{"formula": "the gas-phase ligand exchange BH(CH3)2 + SiH4 → BH2CH3 + SiH3CH3", "xc": "transition-state theory with Eckart tunneling on PBE0-D3(BJ)//ωB97X-D3(BJ)", "remark": "not checked against measurements", "log10 of the high-pressure-limit rate constant (cm³ molecule⁻¹ s⁻¹) at 100 °C": -25.6, "log10 of the high-pressure-limit rate constant (cm³ molecule⁻¹ s⁻¹) at 200 °C": -23.1, "log10 of the high-pressure-limit rate constant (cm³ molecule⁻¹ s⁻¹) at 300 °C": -21.5, "log10 of the high-pressure-limit rate constant (cm³ molecule⁻¹ s⁻¹) at 400 °C": -20.3}
{"formula": "gas-phase conversion of Sn(CH₃O)(CH₃)₃ to Sn(CH₃O)₂(CH₃)₂ via protonolysis by CH₃OH with release of CH₄", "xc": "transition-state theory with Eckart tunneling on PBE0-D3(BJ)//ωB97X-D3(BJ)", "remark": "the same calculation in ωB97M-V missed its lab check on rates", "log10 of the high-pressure-limit rate constant (cm³ molecule⁻¹ s⁻¹) at 100 °C": -29.7, "log10 of the high-pressure-limit rate constant (cm³ molecule⁻¹ s⁻¹) at 200 °C": -26.6, "log10 of the high-pressure-limit rate constant (cm³ molecule⁻¹ s⁻¹) at 300 °C": -24.5, "log10 of the high-pressure-limit rate constant (cm³ molecule⁻¹ s⁻¹) at 400 °C": -23.0}